Within harmonic transition-state theory on r2SCAN+rVV10//rev-vdW-DF2, the surface reaction HCl* → Cl* + H* on the Si-terminated MnP-type RhSi(011) surface (axes b < a < c) (remark: the same calculation in rev-vdW-DF2 missed its lab check on barriers) is found to have a log10 of the forward rate coefficient in s⁻¹ at 200 °C of 11.2, a log10 of the forward rate coefficient in s⁻¹ at 300 °C of 11.4, a log10 of the forward rate coefficient in s⁻¹ at 400 °C of 11.5, a log10 of the reverse reaction rate per site in s⁻¹ at unit coverages and 300 °C of -0.1 and a log10 of the reactive sticking coefficient at 300 °C of -0.1.
ring opening of adsorbed cyclo[C(C)CCCHCHCH] to CCCHCHCHCC* on Ru(10-15) was studied in harmonic transition-state theory on optB88-vdW//rev-vdW-DF2 (remark: the same calculation in rev-vdW-DF2 missed its lab check on barriers), where its log10 of the forward rate coefficient in s⁻¹ at 200 °C equals 3.9, its log10 of the forward rate coefficient in s⁻¹ at 300 °C equals 5.6, its log10 of the forward rate coefficient in s⁻¹ at 400 °C equals 6.8 and its log10(k_−1/s⁻¹), reverse step, T = 300 °C equals 4.5.
Within harmonic transition-state theory on r2SCAN+rVV10//rev-vdW-DF2, scission of surface-bound CCCHCO into surface-bound CHCO and C2 on Mo(110) (remark: the same calculation in rev-vdW-DF2 missed its lab check on barriers) is found to have a log10 of the forward rate coefficient in s⁻¹ at 200 °C of 5.1, a log10 of the forward rate coefficient in s⁻¹ at 300 °C of 6.5, a log10 of the forward rate coefficient in s⁻¹ at 400 °C of 7.5 and a log10 of the reverse reaction rate per site in s⁻¹ at unit coverages and 300 °C of -0.4.
the step c-[C(CH2CH3)(SiCl2)CHCHCHCH](ad) → c-[C(CH2CH3)(SiCl)CHCHCHCH](ad) + Cl(ad) on the Si-terminated (011) facet of IrSi (b < a < c) was studied in harmonic transition-state theory on r2SCAN+rVV10//rev-vdW-DF2 (remark: the same calculation in rev-vdW-DF2 missed its lab check on barriers), where its log10 of the forward rate coefficient in s⁻¹ at 200 °C equals 8.6, its log10 of the forward rate coefficient in s⁻¹ at 300 °C equals 9.4, its log10 of the forward rate coefficient in s⁻¹ at 400 °C equals 9.9 and its log10 of the reverse reaction rate per site in s⁻¹ at unit coverages and 300 °C equals 8.4.
Within harmonic transition-state theory on rev-vdW-DF2, the reaction CH3NH2* → CH3* + NH2* on Si/Ti-terminated C54-TiSi2(131) (axes a < b < c) (remark: this method missed its lab check on barriers) is found to have a log10 of the forward rate coefficient in s⁻¹ at 200 °C of -6.0, a log10 of the forward rate coefficient in s⁻¹ at 300 °C of -2.8, a log10 of the forward rate coefficient in s⁻¹ at 400 °C of -0.5, a log10 of the reverse reaction rate per site in s⁻¹ at unit coverages and 300 °C of -6.2 and a log10 of the reactive sticking coefficient at 300 °C of -5.4.
conversion of the ring species cyclo[C(CH2CH3)CH2CH2CH2CH]* to cyclo[C(CH2CH3)CH2CH2CHCH]* with release of H* onto Al/Co-terminated CoAl(110) was studied in harmonic transition-state theory on rev-vdW-DF2 (remark: this method missed its lab check on barriers), where its log10 of the forward rate coefficient in s⁻¹ at 200 °C equals 11.7, its log10 of the forward rate coefficient in s⁻¹ at 300 °C equals 11.9, its log10 of the forward rate coefficient in s⁻¹ at 400 °C equals 12.0, its log10 of the reverse reaction rate per site in s⁻¹ at unit coverages and 300 °C equals 6.6 and its log10 of the reactive sticking coefficient at 300 °C equals 0.0.
Within harmonic transition-state theory on r2SCAN+rVV10//rev-vdW-DF2, the formation of Ir* and F* from IrF* on the Ir(211) surface with B preadsorbed at an areal density of 16.4 nm⁻² (lateral cell area: 1.09 nm²) (remark: the same calculation in rev-vdW-DF2 missed its lab check on clean surfaces' barriers; the saddle has no imaginary mode on a rigid slab; the surface itself rearranges) is found to have a log10 of the forward rate coefficient in s⁻¹ at 200 °C of 3.2, a log10 of the forward rate coefficient in s⁻¹ at 300 °C of 4.7 and a log10 of the forward rate coefficient in s⁻¹ at 400 °C of 5.8.
Within harmonic transition-state theory on optB88-vdW//rev-vdW-DF2, the reaction CH2CHCHCH2* + O* → CH2CHCCH2* + OH* on the Rh(211) surface (remark: the same calculation in rev-vdW-DF2 missed its lab check on barriers) is found to have a log10 k_fwd (s⁻¹ per site, unit coverages) at 200 °C of -4.8, a log10 k_fwd (s⁻¹ per site, unit coverages) at 300 °C of -1.9, a log10 k_fwd (s⁻¹ per site, unit coverages) at 400 °C of 0.2 and a log10 of the reverse reaction rate per site in s⁻¹ at unit coverages and 300 °C of 1.8.
Within harmonic transition-state theory on r2SCAN+rVV10//rev-vdW-DF2, breakdown of CCCCC already adsorbed on Al-terminated Al3Ta(110) into CCCC* and adsorbed C (remark: the same calculation in rev-vdW-DF2 missed its lab check on barriers) is found to have a log10 of the forward rate coefficient in s⁻¹ at 200 °C of -3.6, a log10 of the forward rate coefficient in s⁻¹ at 300 °C of -0.8, a log10 of the forward rate coefficient in s⁻¹ at 400 °C of 1.2 and a log10 of the reverse reaction rate per site in s⁻¹ at unit coverages and 300 °C of 8.3.
the reaction of adsorbed ZnCl with adsorbed H to form adsorbed Zn and adsorbed HCl on Cu(111) was studied in harmonic transition-state theory on optB88-vdW//rev-vdW-DF2 (remark: the same calculation in rev-vdW-DF2 missed its lab check on barriers), where its log10 k_fwd (s⁻¹ per site, unit coverages) at 200 °C equals -1.1, its log10 k_fwd (s⁻¹ per site, unit coverages) at 300 °C equals 1.5, its log10 k_fwd (s⁻¹ per site, unit coverages) at 400 °C equals 3.3 and its log10 of the reverse reaction rate per site in s⁻¹ at unit coverages and 300 °C equals 10.8.
the reaction SiH3N(CH3)2* → SiH2N(CH3)2* + H* on Si-terminated PtSi(011) (axes b < a < c) was studied in harmonic transition-state theory on rev-vdW-DF2 (remark: this method missed its lab check on barriers; DFT didn't follow the whole path), where its log10 of the forward rate coefficient in s⁻¹ at 200 °C equals 8.7, its log10 of the forward rate coefficient in s⁻¹ at 300 °C equals 9.3, its log10 of the forward rate coefficient in s⁻¹ at 400 °C equals 9.7, its log10 of the reverse reaction rate per site in s⁻¹ at unit coverages and 300 °C equals 0.3 and its log10 of the reactive sticking coefficient at 300 °C equals 0.0.
Within harmonic transition-state theory on optB88-vdW//rev-vdW-DF2, SiIN(CH3)2(ads) → N(CH3)2(ads) + SiI(ads) on Mo3Si(110) with Si termination (remark: the same calculation in rev-vdW-DF2 missed its lab check on barriers) is found to have a log10 of the forward rate coefficient in s⁻¹ at 200 °C of 6.2, a log10 of the forward rate coefficient in s⁻¹ at 300 °C of 7.6, a log10 of the forward rate coefficient in s⁻¹ at 400 °C of 8.5 and a log10 of the reverse reaction rate per site in s⁻¹ at unit coverages and 300 °C of 9.8.
the elementary step CCCC_ad → 2 C2_ad on Si-terminated CoSi2(111) was studied in harmonic transition-state theory on optB88-vdW//rev-vdW-DF2 (remark: the same calculation in rev-vdW-DF2 missed its lab check on barriers; the surface itself rearranges), where its log10 of the forward rate coefficient in s⁻¹ at 200 °C equals 8.0, its log10 of the forward rate coefficient in s⁻¹ at 300 °C equals 9.0, its log10 of the forward rate coefficient in s⁻¹ at 400 °C equals 9.7 and its log10 of the reverse reaction rate per site in s⁻¹ at unit coverages and 300 °C equals 9.5.
Within harmonic transition-state theory on RPBE//rev-vdW-DF2, the elementary step NH2* + O* → NH* + OH* on Co/Si-terminated CoSi(100) is found to have a log10 k_fwd (s⁻¹ per site, unit coverages) at 200 °C of 2.5, a log10 k_fwd (s⁻¹ per site, unit coverages) at 300 °C of 4.3, a log10 k_fwd (s⁻¹ per site, unit coverages) at 400 °C of 5.6 and a log10 of the reverse reaction rate per site in s⁻¹ at unit coverages and 300 °C of 7.5.
the reaction CH2CHCH2* → CH2CHCH* + H* on Ni-terminated δ-Ni2Si(100) (axes b < a < c) was studied in harmonic transition-state theory on optB88-vdW//rev-vdW-DF2 (remark: the same calculation in rev-vdW-DF2 missed its lab check on barriers), where its log10 of the forward rate coefficient in s⁻¹ at 200 °C equals 3.8, its log10 of the forward rate coefficient in s⁻¹ at 300 °C equals 5.3, its log10 of the forward rate coefficient in s⁻¹ at 400 °C equals 6.5 and its log10 of the reverse reaction rate per site in s⁻¹ at unit coverages and 300 °C equals 11.0.
the reaction C2H5* → C2H4* + H* on N-terminated ε-TaN(10-11) was studied in harmonic transition-state theory on r2SCAN+rVV10//rev-vdW-DF2 (remark: the same calculation in rev-vdW-DF2 missed its lab check on barriers), where its log10 of the forward rate coefficient in s⁻¹ at 200 °C equals 9.4, its log10 of the forward rate coefficient in s⁻¹ at 300 °C equals 10.1, its log10 of the forward rate coefficient in s⁻¹ at 400 °C equals 10.6 and its log10 of the reverse reaction rate per site in s⁻¹ at unit coverages and 300 °C equals 1.6.